Simulation summary

Gd2Mg3Tl3 (Fmmm, orthorhombic) | DFT (r2SCAN) | magnetic moment per atom 0.00 Bohr magnetons per atom
Mg2Mn2CrO8 (C2/m, monoclinic) | r2SCAN+U | theoretical E_g^dir 0.71 eV